orthorhombic ZrSe (#63)
functional: DFT (r2SCAN)
V/N: 20.0 A^3/atom

Ga2Pt2Ca, (100)-oriented film, about 8 Å thick (on the ordered crystal's own axes), with Eu for the outermost Ca
functional: hybrid DFT (HSE06)
electron work function: 3.73 eV